First-principles data

When monoclinic HgCdSeTe [Pm] is calculated with MACE-MPA-0 (machine-learned potential), the shear modulus (Hill average) is 13.29 GPa, the Young's modulus (Hill average) is 35.48 GPa, the Poisson's ratio (Hill average) is 0.335, the longitudinal speed of sound in a polycrystal is 2.895 km/s, the transverse speed of sound in a polycrystal is 1.441 km/s and the elastic Debye temperature is 149.0 K.